formula, case, theory, remark, μ(Co solute) [Bohr magnetons]
Co substituting for Al at the Σ5 (210)[001] symmetric tilt grain boundary in CsCl-type NiAl, 2.73 solute atoms per nm², r²SCAN, the functionals differ on the solute's moment, 1.77